Computed values

Sn3Br2I4 (space group #164), under an applied pressure of 2 GPa
functional: GW (G0W0 from r2SCAN)
theoretical lowest direct bandgap: 2.394 eV

Cr3Au5 (space group #65), under an applied pressure of 2 GPa
functional: DFT-PBEsol
remark: not the ground state
d_max from Cr to its first coordination shell: 3.115 angstrom
volume strain ε_V: -1.412 %

HfZr2TiN2 (space group #38)
functional: DFT-r2SCAN
cell volume per atom: 15.0 Å^3/atom

Zr3Pt2NiGe3 (space group #156), -1% isotropic strain within the (11-20) plane
functional: PET-OMAD-S (machine-learned potential)
strain energy: 2.866 meV per atom
average in-plane normal stress (+ tensile, − compressive): -2.535 GPa